gas-phase protolytic ligand exchange between Ta(CH3)3Cl2 and CH3C(O)OH forming Ta(CH3C(O)O)(CH3)3Cl and HCl by PW6B95-D3(BJ)//ωB97X-D3(BJ) (remark: the same calculation in ωB97M-V missed its lab check on transition metals' reaction enthalpies) → Δ_rH(298 K) 7.7 kJ/mol
gas-phase abstraction by NH2 from the cobalt complex Co(tmeda)Cl2, yielding Co(CH3N(CH3)CH2CHN(CH3)CH3)Cl2 and NH3, tmeda: tetramethylethylenediamine by PBE0-D3(BJ)//ωB97X-D3(BJ) (remark: the same calculation in ωB97M-V missed its lab check on transition metals' reaction enthalpies; spin-contaminated) → Δ_rH(298 K) -62.4 kJ/mol
gas-phase ligand-exchange reaction SiH2I2 + TiCl4 → SiHClI2 + TiHCl3 by PW6B95-D3(BJ)//ωB97X-D3(BJ) (remark: not checked against measurements) → Δ_rH(298 K) 84.6 kJ/mol
gas-phase oxidative-addition pathway from Ru(CO)4 + GeH4 to RuH(GeH3)(CO)4 by PBE0-D3(BJ)//ωB97X-D3(BJ) (remark: the same calculation in ωB97M-V missed its lab check on transition metals' reaction enthalpies) → Δ_rH(298 K) -147.9 kJ/mol
gas-phase reaction SiHF3 + H2 → SiH2F2 + HF by r2SCAN-D4//ωB97X-D3(BJ) → Δ_rH(298 K) 156.9 kJ/mol
gas-phase ligand exchange Ru(CH3)Cp(CO)2 + Zn(C2H5)2 → Ru(C2H5)Cp(CO)2 + Zn(C2H5)(CH3) by r2SCAN-D4//ωB97X-D3(BJ) (remark: not checked against measurements) → Δ_rH(298 K) -17.1 kJ/mol
gas-phase formation of Al(SiCl3)Cl2 and SiCl4 from AlCl3 and Si2Cl6 by silylation by CCSD(T)//ωB97X-D3(BJ) (remark: not checked against measurements) → Δ_rH(298 K) 56.8 kJ/mol
the gas-phase ligand exchange Zr(CH3)2Cl2 + Al(CH3)3 → Zr(CH3)3Cl + Al(CH3)2Cl by r2SCAN-D4//ωB97X-D3(BJ) (remark: not checked against measurements) → Δ_rH(298 K) 36.3 kJ/mol